Calculated properties

bare amorphous InGaZnO4, surface In atom (bonded to 4 O, and to I of the adsorbate; 1.1 Å below the adsorbate-free surface's top heavy atom) beside intact adsorbed SiH2I2, coverage 0.86 per nm²
functional: HSE06 ΔSCF on r2SCAN+rVV10 geometries
remark: its lab check passed, but had no case like this; one small patch, and a learned potential made the glass; at best metastable, as a reacted form is lower
core-level In 3d5/2 binding-energy shift (relative to the substrate's own line): -0.43 eV